compound, space group, case, theory, "near-Fermi-level density of states (DOS, window half-width ≈ 0.4 eV) [states/eV per atom]"
MoCrC, P3m1, "neutral Cr self-interstitial (Crᵢ), 27-atom simulation cell", r²SCAN, 0.712